First-principles data

## Sr3Ga4O9 (R32), (01-12) surface
DFT (r2SCAN) results
surface energy: 0.71 J/m2

## AgMgLa(20-21) surface (P-62m, hexagonal)
DFT (r2SCAN) results
surface energy: 0.90 J/m2

## Sc2Nb3Si3 (Amm2), (100) surface
DFT (r2SCAN) results
surface energy: 1.99 J/m2

## ZnNb8(110) surface (I4/mmm, tetragonal)
DFT (r2SCAN) results
surface energy: 2.10 J/m2

## Ni5Fe4 (P4/mmm, tetragonal), elements: metals
DFT (r2SCAN) results
energy of the cheapest swap of two unlike atoms: 0.16 eV

## Co3Fe2(110) surface (I4/mmm, tetragonal)
DFT (r2SCAN) results
surface energy: 2.68 J/m2

## AlZn2CuSe4 (I-42m, tetragonal), interstitial Cl atom
the study of a defect in HSE06 (with r2SCAN's lattice and size correction) results
defect's donor level by HSE06, below the conduction-band bottom: 1.54 eV
defect's acceptor level by HSE06, above the valence-band top: 0.85 eV
defect's deepest level by HSE06, from the nearer band edge: 0.85 eV

## Pt3Te2 (R32), (10-11) surface
DFT (r2SCAN) results
adsorption energy of H by r2SCAN: -0.16 eV
adsorption energy of S by r2SCAN: 0.067 eV
adsorption energy of H less that of S by r2SCAN: -0.23 eV

## InGd (P4/mmm, tetragonal)
DFT (r2SCAN) results
shear modulus: 20 GPa
Young's modulus: 54 GPa

## Y3GaS2 (Cmcm), neutral Y vacancy
r2SCAN+rVV10 results
change of the net moment by a vacancy: 0.00 μB

## Sn2Pd3Ba (P6mm, hexagonal)
DFT (r2SCAN) results
formation energy: -0.66 eV/atom

## Bi2Sr2Te5 (P-3m1, trigonal)
r2SCAN+rVV10 results
formation energy: -1.02 eV/atom

## chalcopyrite CuBS2
DFT (r2SCAN) results
shear modulus: 69 GPa
Young's modulus: 175 GPa

## Ga3Ni4Y2(01-12) surface (R-3m, rhombohedral), NM calculation
DFT (r2SCAN) results
work function: 3.70 eV

## NaCl-type hafnium monoxide
DFT (r2SCAN) results
volume: 11.8 Å³/atom

## Rh3Ni3Zr2 (Pmmm, orthorhombic)
DFT (r2SCAN) results
formation energy: -0.60 eV/atom